First-principles data

When Mo solute at the Σ5(310)[001] STGB in fcc Cu (substituting on the most open Cu site, one solute atom per 0.81 nm²) is calculated with DFT-r2SCAN (remark: this method missed its lab check), the segregation energy from substitutional solution in bulk copper (negative when the solute is bound) is -0.82 eV.